Calculated properties

With r²SCAN+rVV10, we obtain for tetragonal CuGa3As2Te2 in P-4m2 an average on-site force constant of Cu of 86 N/m, an average on-site force constant of Ga of 139 N/m, an average on-site force constant of As of 170 N/m and an average on-site force constant of Te of 148 N/m.
With r²SCAN, we obtain for monoclinic Cu4PtO5 in P2/m an average on-site force constant of Cu of 222 N/m, an average on-site force constant of Pt of 416 N/m and an average on-site force constant of O of 224 N/m.
With r²SCAN, we obtain for Cu3VTe3S in R3m an average on-site force constant of Cu of 86 N/m, an average on-site force constant of V of 257 N/m, an average on-site force constant of Te of 138 N/m and an average on-site force constant of S of 164 N/m.
With r²SCAN, we obtain for Cu2CdSnS4 in Pmn21 an average on-site force constant of Cu of 57 N/m, an average on-site force constant of Cd of 91 N/m, an average on-site force constant of Sn of 208 N/m and an average on-site force constant of S of 136 N/m.
With r²SCAN, we obtain for tetragonal Cu3AsSe4 in I-42m an average on-site force constant of Cu of 73 N/m, an average on-site force constant of As of 146 N/m and an average on-site force constant of Se of 117 N/m.
Calculations on monoclinic Sr2Ag(BO3)2 in C2/m with r²SCAN yield an average on-site force constant of Ag of 216 N/m, an average on-site force constant of Sr of 102 N/m, an average on-site force constant of B of 596 N/m and an average on-site force constant of O of 286 N/m.
With r²SCAN, we obtain for SrLu2O4 in Pnma an average on-site force constant of Sr of 126 N/m, an average on-site force constant of Lu of 249 N/m and an average on-site force constant of O of 155 N/m.
With r²SCAN+U, we obtain for rhombohedral Sr3PbNiO6 in R-3c an average on-site force constant of Sr of 118 N/m, an average on-site force constant of Pb of 316 N/m, an average on-site force constant of Ni of 221 N/m and an average on-site force constant of O of 130 N/m.
Calculations on WMoTe2Se2 in P3m1 with r²SCAN+rVV10 yield an average on-site force constant of W of 316 N/m, an average on-site force constant of Mo of 301 N/m, an average on-site force constant of Te of 182 N/m and an average on-site force constant of Se of 180 N/m.
With r²SCAN+rVV10, we obtain for Sb3AsS6 in P21/m an average on-site force constant of Sb of 117 N/m, an average on-site force constant of As of 110 N/m and an average on-site force constant of S of 93 N/m.
Calculations on monoclinic RbSO2F (rubidium fluorosulfite) in P21/m with r²SCAN yield an average on-site force constant of Rb of 33 N/m, an average on-site force constant of S of 748 N/m, an average on-site force constant of O of 337 N/m and an average on-site force constant of F of 79 N/m.
With r²SCAN+U, we obtain for tetragonal Nd2NiO4 in P42/ncm an average on-site force constant of Nd of 203 N/m, an average on-site force constant of Ni of 279 N/m and an average on-site force constant of O of 157 N/m.
With r²SCAN+U, we obtain for orthorhombic Cs2CoO3 in Cmce an average on-site force constant of Cs of 39 N/m, an average on-site force constant of Co of 429 N/m and an average on-site force constant of O of 160 N/m.
Calculations on triclinic Er2(C2O4)(HPO3)2·4H2O in P-1 with r²SCAN yield an average on-site force constant of Er of 246 N/m, an average on-site force constant of H of 248 N/m, an average on-site force constant of C of 915 N/m, an average on-site force constant of P of 986 N/m and an average on-site force constant of O of 437 N/m.
With r²SCAN, we obtain for tetragonal Hf2ZrNi4Sb4 in I-42m an average on-site force constant of Hf of 202 N/m, an average on-site force constant of Zr of 200 N/m, an average on-site force constant of Ni of 148 N/m and an average on-site force constant of Sb of 172 N/m.
Calculations on triclinic BaV3O8 in P-1 with r²SCAN+U yield an average on-site force constant of Ba of 54 N/m, an average on-site force constant of V of 608 N/m and an average on-site force constant of O of 235 N/m.
Calculations on monoclinic Rb2Si2S5 in C2/c with r²SCAN+rVV10 yield an average on-site force constant of Rb of 29 N/m, an average on-site force constant of Si of 322 N/m and an average on-site force constant of S of 159 N/m.
Calculations on tetragonal Cs2(N3)Br in P4/mbm with r²SCAN+rVV10 yield an average on-site force constant of Cs of 32 N/m, an average on-site force constant of N of 668 N/m and an average on-site force constant of Br of 25 N/m.
Calculations on hexagonal Ba3Sc2TeO9 in P63mc with r²SCAN yield an average on-site force constant of Ba of 87 N/m, an average on-site force constant of Sc of 295 N/m, an average on-site force constant of Te of 746 N/m and an average on-site force constant of O of 179 N/m.
With r²SCAN, we obtain for tetragonal Ag2CuInS4 in I-4 an average on-site force constant of Ag of 65 N/m, an average on-site force constant of Cu of 99 N/m, an average on-site force constant of In of 138 N/m and an average on-site force constant of S of 121 N/m.
Calculations on triclinic Ba2YMoO6 in P-1 with r²SCAN+U yield an average on-site force constant of Ba of 87 N/m, an average on-site force constant of Y of 257 N/m, an average on-site force constant of Mo of 469 N/m and an average on-site force constant of O of 155 N/m.
With r²SCAN, we obtain for rhombohedral Sr3MgPtO6 in R-3c an average on-site force constant of Sr of 127 N/m, an average on-site force constant of Mg of 137 N/m, an average on-site force constant of Pt of 712 N/m and an average on-site force constant of O of 174 N/m.
With r²SCAN, we obtain for orthorhombic Ni3B (trinickel boride) in Pnma an average on-site force constant of Ni of 184 N/m and an average on-site force constant of B of 173 N/m.
Calculations on tetragonal Cs3CdBr5 in I4/mcm with r²SCAN+rVV10 yield an average on-site force constant of Cs of 26 N/m, an average on-site force constant of Cd of 110 N/m and an average on-site force constant of Br of 44 N/m.